First-principles data

With r2SCAN meta-GGA, we obtain for Zn₂MnSe₃ (Cc, monoclinic) a Pugh's ratio B/G of 2.58, a longitudinal speed of sound of 4.30 km s⁻¹, a transverse wave speed c_T of 2.17 km s⁻¹, a mean sound speed of 2.44 km s⁻¹, a Debye temperature of 253 K and a minimum lattice thermal conductivity κ_min of 0.59 W/m·K. Calculations on DyFe6Ga6 (Immm) with r2SCAN meta-GGA (remark: metallic, and in good metals electrons carry most of the heat) yield a Pugh's ratio B/G of 1.76, a longitudinal speed of sound of 5.20 km s⁻¹, a transverse wave speed c_T of 2.96 km s⁻¹, a mean sound speed of 3.29 km s⁻¹, a Debye temperature of 404 K and a minimum lattice thermal conductivity κ_min of 1.1 W/m·K. With r2SCAN meta-GGA, we obtain for HfZr₂Al₂ (P4/mbm, tetragonal) (remark: metallic, and in good metals electrons carry most of the heat) a Pugh's ratio B/G of 1.49, a longitudinal speed of sound of 5.68 km s⁻¹, a transverse wave speed c_T of 3.38 km s⁻¹, a mean sound speed of 3.74 km s⁻¹, a Debye temperature of 408 K and a minimum lattice thermal conductivity κ_min of 0.93 W/m·K. With r2SCAN meta-GGA, we obtain for Cr₆RuSi (Pm-3, cubic) (remark: metallic, and in good metals electrons carry most of the heat) a Pugh's ratio B/G of 1.01, a longitudinal speed of sound of 6.22 km s⁻¹, a transverse wave speed c_T of 4.06 km s⁻¹, a mean sound speed of 4.45 km s⁻¹, a Debye temperature of 570 K and a minimum lattice thermal conductivity κ_min of 1.5 W/m·K. With r2SCAN meta-GGA, we obtain for KCN₄HO₅ (Cc, monoclinic) a Pugh's ratio B/G of 2.12, a longitudinal speed of sound of 3.71 km s⁻¹, a transverse wave speed c_T of 2.00 km s⁻¹, a mean sound speed of 2.23 km s⁻¹, a Debye temperature of 289 K and a minimum lattice thermal conductivity κ_min of 0.81 W/m·K. Calculations on PdPt₃S₄ (P4₂/m, tetragonal) with r2SCAN meta-GGA yield a Pugh's ratio B/G of 3.09, a longitudinal speed of sound of 4.73 km s⁻¹, a transverse wave speed c_T of 2.25 km s⁻¹, a mean sound speed of 2.53 km s⁻¹, a Debye temperature of 292 K and a minimum lattice thermal conductivity κ_min of 0.77 W/m·K. Calculations on Zr₄SnAsN₂ (P-6m2, hexagonal) with r2SCAN meta-GGA (remark: metallic, and in good metals electrons carry most of the heat) yield a Pugh's ratio B/G of 1.80, a longitudinal speed of sound of 6.17 km s⁻¹, a transverse wave speed c_T of 3.49 km s⁻¹, a mean sound speed of 3.88 km s⁻¹, a Debye temperature of 452 K and a minimum lattice thermal conductivity κ_min of 1.1 W/m·K. With r2SCAN meta-GGA, we obtain for Sc₅Rh₄Cu (P4/mmm, tetragonal) (remark: metallic, and in good metals electrons carry most of the heat) a Pugh's ratio B/G of 2.25, a longitudinal speed of sound of 5.56 km s⁻¹, a transverse wave speed c_T of 2.94 km s⁻¹, a mean sound speed of 3.29 km s⁻¹, a Debye temperature of 383 K and a minimum lattice thermal conductivity κ_min of 0.98 W/m·K. With r2SCAN meta-GGA, we obtain for MgNiRhGa (F-43m, cubic) (remark: metallic, and in good metals electrons carry most of the heat) a Pugh's ratio B/G of 3.74, a longitudinal speed of sound of 5.14 km s⁻¹, a transverse wave speed c_T of 2.28 km s⁻¹, a mean sound speed of 2.57 km s⁻¹, a Debye temperature of 324 K and a minimum lattice thermal conductivity κ_min of 0.96 W/m·K. With r2SCAN+rVV10, we obtain for ZrSeS (P3m1, trigonal) a Pugh's ratio B/G of 1.46, a longitudinal speed of sound of 3.85 km s⁻¹, a transverse wave speed c_T of 2.30 km s⁻¹, a mean sound speed of 2.55 km s⁻¹, a Debye temperature of 262 K and a minimum lattice thermal conductivity κ_min of 0.56 W/m·K. With r2SCAN meta-GGA, we obtain for MgMnAu₄ (P4/mmm, tetragonal) (remark: metallic, and in good metals electrons carry most of the heat) a Pugh's ratio B/G of 4.43, a longitudinal speed of sound of 3.32 km s⁻¹, a transverse wave speed c_T of 1.38 km s⁻¹, a mean sound speed of 1.56 km s⁻¹, a Debye temperature of 180 K and a minimum lattice thermal conductivity κ_min of 0.51 W/m·K. Calculations on TiMn₃Ir₂Al₂ (P-4m2, tetragonal) with r2SCAN meta-GGA (remark: metallic, and in good metals electrons carry most of the heat) yield a Pugh's ratio B/G of 2.90, a longitudinal speed of sound of 4.85 km s⁻¹, a transverse wave speed c_T of 2.36 km s⁻¹, a mean sound speed of 2.65 km s⁻¹, a Debye temperature of 326 K and a minimum lattice thermal conductivity κ_min of 0.91 W/m·K.